DFT results

Q: What does r2SCAN ΔSCF on r2SCAN+rVV10 geometries give for a Cl atom (bonded to Si) of intact adsorbed SiMe2Cl2 on bare Ir(111) (coverage 0.98 per nm²) (remark: its lab check passed, but had no case like this; at best metastable, as a reacted form is lower; the hole is probably overscreened in this small cell; a charge-transfer final state, so the main line may lie higher)?
A: The Cl 2p3/2 binding energy (referenced to the Fermi level, calibrated to one measured line) is 199.86 eV.

Q: What does PBEsol ΔSCF on r2SCAN+rVV10 geometries give for a Cl atom (bonded to 2 La of the surface) of reacted SiHCl3 (split into Cl2HSi (on La and O) and Cl (on La)) on bare hexagonal La2O3(0001) (coverage 0.83 per nm²) (remark: its lab check passed, but had no case like this; other products may be lower; a little less sure, as it converged slowly)?
A: The Cl 2p3/2 BE (vs. E_vac of the adsorbate-free surface, one-point calibration to experiment) is 202.44 eV.

Q: What does PBEsol ΔSCF on r2SCAN+rVV10 geometries give for a Cl atom (in ClSi; bonded to Si) of reacted SiHCl3 (split into ClSi (on Ta), H (on Ta) and 2 × Cl (on Ta)) on uncovered (110) face of tantalum (adsorbate coverage of 0.81 per nm²) (remark: its lab check passed, but had no case like this; other products may be lower)?
A: The Cl 2p3/2 binding energy (referenced to the Fermi level, calibrated to one measured line) is 198.81 eV.

Q: What does PBEsol ΔSCF on r2SCAN+rVV10 geometries give for a Cl atom (in Cl3Hf; bonded to Hf; Cl-Hf 2.29 Å) of the adsorbed product of the step HfCl4 → HfCl3* + Cl* on bare InAs(110) (coverage 0.64 per nm²) (remark: its lab check passed, but had no case like this; the product may have lower forms)?
A: The Cl 2p3/2 BE (vs. E_vac of the adsorbate-free surface, one-point calibration to experiment) is 204.47 eV.

Q: What does PBEsol ΔSCF on r2SCAN+rVV10 geometries give for a Cl atom (bonded to Ga of the surface) of reacted SiCl4 (split into Cl3Si (on Ga and N) and Cl (on Ga)) on clean GaN(10-10) surface (adsorbate coverage of 1.01 per nm²) (remark: its lab check passed, but had no case like this; other products may be lower)?
A: The Cl 2p3/2 BE (vs. E_vac of the adsorbate-free surface, one-point calibration to experiment) is 203.41 eV.

Task: estimate the PBEsol ΔSCF on r2SCAN+rVV10 geometries result for a Cl atom (in Cl3Si; bonded to Si; Cl-Si 2.03 Å; one of 4 alike) of the adsorbed product of the step Si2Cl6 → SiCl3* + SiCl3* (SiCl3 = trichlorosilyl) on clean InP(110) surface (adsorbate coverage of 0.68 per nm²) (remark: its lab check passed, but had no case like this; the product may have lower forms).
Answer: Cl 2p3/2 BE (vs. E_vac of the adsorbate-free surface, one-point calibration to experiment) 204.99 eV

Q: What does HSE06 ΔSCF on r2SCAN+rVV10 geometries give for a surface Cl atom (bonded to Hf of the adsorbate; 0.1 Å above the adsorbate-free surface's top heavy atom) beside reacted Hf(NMe2)4 (turned into C8H24ClHfN4 (with Cl from the slab, on Ge)) on Ge(100)-(2×1), with one Cl on each dimer atom (coverage 0.78 per nm²) (remark: its lab check passed, but had no case like this; other products may be lower)?
A: The Cl 2p3/2 BE (vs. E_vac of the adsorbate-free surface, one-point calibration to experiment) is 203.50 eV.

Task: estimate the HSE06 ΔSCF on r2SCAN+rVV10 geometries result for a Cl atom (in Cl3W; bonded to W, and to Si of the surface; one of 2 alike) of reacted WCl5 (split into Cl3W (on Si) and 2 × Cl (on Si)) on clean (100) surface of silicon with p(2×2) ordering of buckled dimers (adsorbate coverage of 0.85 per nm²) (remark: its lab check passed, but had no case like this; other products may be lower).
Answer: Cl 2p3/2 BE (vs. E_vac of the adsorbate-free surface, one-point calibration to experiment) 204.86 eV

Q: What does RPBE ΔSCF on r2SCAN+rVV10 geometries give for a Cl atom (bonded to Mo) of intact adsorbed MoCl5 on bare C54-TiSi2(001) (coverage 0.64 per nm²) (remark: its lab check passed, but had no case like this; the thin slab distorts; the surface is metastable, as it has a lower form; at best metastable, as a reacted form is lower; a charge-transfer final state, so the main line may lie higher)?
A: The Cl 2p3/2 binding energy (referenced to the Fermi level, calibrated to one measured line) is 197.17 eV.

Q: What does r2SCAN ΔSCF on r2SCAN+rVV10 geometries give for a Cl atom (bonded to 2 Y of the surface) of reacted SiMe3Cl (split into C3H9Si (on O) and Cl (on Y)) on fluorinated bixbyite Y2O3(111), with 3.1 bridging F per nm² (coverage 0.52 per nm²) (remark: its lab check passed, but had no case like this; other products may be lower)?
A: The Cl 2p3/2 BE (vs. E_vac of the adsorbate-free surface, one-point calibration to experiment) is 202.93 eV.

Task: estimate the PBEsol ΔSCF on r2SCAN+rVV10 geometries result for a Cl atom (in ClF, which has no bond to the surface; bonded to F; accepting 2 H bonds from N) of reacted ClF3 (split into ClF2 (with no bond to the surface) and F (on H)) on AlN(0001) with three NH2 and one NH3 per four outermost Al atoms, one on each (adsorbate coverage of 1.00 per nm²) (remark: its lab check passed, but had no case like this; the slab has an unscreened polarization field; the slab's own field lowers the top's lines by roughly 0.55 eV against the substrate's; other products may be lower; less sure, as electrons probably drifted into a level that the hole pulls down).
Answer: Cl 2p3/2 BE (vs. E_vac of the adsorbate-free surface, one-point calibration to experiment) 204.28 eV

Task: estimate the r2SCAN ΔSCF on r2SCAN+rVV10 geometries result for a Cl atom (bonded to In; one of 3 alike) of intact adsorbed InCl3 on α-cristobalite SiO2(101) with OSiMe3 and OH coverages of 2.4 and 2.4 nm⁻² (adsorbate coverage of 0.61 per nm²) (remark: its lab check passed, but had no case like this; one of several forms of this termination).
Answer: Cl 2p3/2 BE (vs. E_vac of the adsorbate-free surface, one-point calibration to experiment) 204.01 eV

Q: What does PBEsol ΔSCF on r2SCAN+rVV10 geometries give for a Cl atom (bonded to W, and to 2 Mo of the surface) of intact adsorbed WOCl4 on bare Mo(110) (coverage 0.89 per nm²) (remark: its lab check passed, but had no case like this; partly dissociated, with a bond stretched by over 18%; at best metastable, as a reacted form is lower)?
A: The Cl 2p3/2 binding energy (referenced to the Fermi level, calibrated to one measured line) is 199.18 eV.